Calculated properties

[HSEsol] MoSSe, 2D sheet (remark: doubtful): CBM depth below vacuum = 3.5 eV
[PBE+SOC] BiSbSTe2, 2D sheet, -1% biaxial strain in its plane: CBM depth below vacuum = 4.6 eV
[DFT-PBE] ordered W0.5Mo0.5S2, 2D sheet: CBM depth below vacuum = 4.1 eV
[DFT-PBEsol] Sn2SSe, sheet: CBM depth below vacuum = 3.4 eV
[HSEsol] germanium(II) sulfide (GeS), 2D sheet, +0.5% biaxial strain in its plane: CBM depth below vacuum = 3.2 eV
[DFT-PBEsol] cuprous iodide (CuI), 2D sheet: CBM depth below vacuum = 2.8 eV
[rev-vdW-DF2] magnesium thioaluminate (MgAl2S4), 2D sheet: CBM depth below vacuum = 3.3 eV
[DFT (LDA)] ordered ZrS1.5Se0.5, 2D sheet: CBM depth below vacuum = 5.6 eV
[DFT-PBE] HfSn3S8, sheet: CBM depth below vacuum = 5.8 eV
[rSCAN] AsTeCl, 2D sheet: CBM depth below vacuum = 4.0 eV
[TPSS] CdInAlO4, 2D sheet (remark: doubtful): CBM depth below vacuum = 4.5 eV
[DFT-PBEsol] germanium(II) selenide (GeSe), 2D sheet, +2.4% uniaxial strain along a shortest lattice vector (remark: doubtful: the k-points may have missed a band edge, or a crossing of bands): CBM depth below vacuum = 3.6 eV
[DFT-HSE06] ordered ReSe1.5S0.5, 2D sheet (remark: doubtful): CBM depth below vacuum = 3.8 eV
[DFT-PBEsol] indium(II) selenide (InSe), 2D sheet: CBM depth below vacuum = 4.4 eV
[revTPSS] ZrPtSe2Te2, 2D sheet, +3% biaxial strain in its plane (remark: doubtful): CBM depth below vacuum = 4.6 eV
[DFT-PBE] WO2, sheet: CBM depth below vacuum = 5.0 eV